Computed values

## LaIn2BiTe4 [P2/m, No. 10]
PET-OMat-S (machine-learned potential) results
mean atomic volume: 37 Å^3/atom

## Ti3WAl2 [P4/mmm, No. 123]
BLYP results
mean atomic volume: 17 Å^3/atom

## SrAuCuGe2 [I-4m2, No. 119], +2.25% biaxial strain parallel to (001)
MS-B86bl results
mean atomic volume: 21 Å^3/atom

## In3AlPAs3 [R3m]
PET-OMAD-S (machine-learned potential) results
mean atomic volume: 26 Å^3/atom

## ordered ZnS0.75Se0.25 [P-4m2, No. 115], at 16 gigapascals
hybrid DFT (HSE06) results
mean atomic volume: 18 Å^3/atom

## ordered Al0.25In0.5Ga0.25P0.25Sb0.75 [Pm, No. 6]
DFT (LDA) results
mean atomic volume: 29 Å^3/atom

## SrMgLa2 [Fm-3m, No. 225]
BLYP results
mean atomic volume: 38 Å^3/atom

## CsLi2As [Pmmn]
DFT (r2SCAN) results
mean atomic volume: 27 Å^3/atom